First-principles data

| compound | space group | system | method | remark | result |
|---|---|---|---|---|---|
| KNO2 | P21/c | (010) surface, 14.3 Å film | DFT (r2SCAN) | - | electron affinity (EA) 2.62 eV |
| FrLuS2 | - | (11-20)-cut slab, ~8 Å thick, indexed on the ordered crystal's axes, outermost Fr replaced by K | HISS | - | calculated Eg 3.57 eV |
| Al3Ga2P3Sb2 | #8 | zinc at the gallium position (Zn_Ga) (site 1 of 2), 1/6 substitution | DFT (r2SCAN) | - | a 13.53 Å; cell parameter along the b axis 3.984 Å; unit-cell parameter c 9.976 Å; average distance from the dopant site to its 4 nearest neighbors 2.452 Å; ΔV/V (per-atom volumes) -0.489 % |
| As2GeHf6 (10-10) | #189 | 12.4 Å thick film | DFT (PBEsol) | - | calculated Eg 0.00 eV |
| Pt2PdB | Cmcm | (100) surface, 5.1 Å film | hybrid DFT (HSE06) | doubtful: it includes the strain energy of another functional's geometry | γ_surf 1.58 J/m2 |
| KMgSbCl6 | P312 | Ge substituting for Sb, 16.7% Ge | HSEsol | - | calculated largest energy gap near the Fermi level 2.238 eV; calculated energy gap between occupied and unoccupied states 1.078 eV; net magnetic moment of the simulation cell (spin only) 1 μ_B; largest local spin magnetic moment μ_spin 0.296 μ_B |
| MgPdZnZr (110) | #216 | 18.3 Å thick film | DFT (r2SCAN) | - | avg. NN distance rNN 2.762 Å; geometric slab thickness excluding atomic radii 16.20 Å; smallest interatomic separation 2.647 Å |
| CNTa4 | #12 | neutral interstitial nitrogen (N_i), 36-atom simulation cell | r2SCAN+D3(BJ)-ATM | - | mean density of states in a window of roughly ±0.4 eV centred on EF 0.345 states/eV per atom |
| Ti5In3 | Cmmm | neutral In vacancy (next to 4 In and 8 Ti), 32-atom cell | hybrid DFT (HSE06) | - | mean density of states in a window of roughly ±0.4 eV centred on EF 0.766 states/eV per atom |
| Al2CaTe4 (100) | #97 | 16.0 Å thick film | sX-LDA | - | IP 6.14 eV |
| HfWN2 | P-6 | - | LAK | doubtful: it includes the strain energy of another functional's geometry | ΔHf -1.06 eV atom⁻¹ |
| N8Sc5Ti3 | #166 | neutral titanium on the scandium site (Ti_Sc) (site 3 of 3), 32-atom simulation cell | BEEF-vdW | - | mean density of states in a window of roughly ±0.4 eV centred on EF 0.297 states/eV per atom |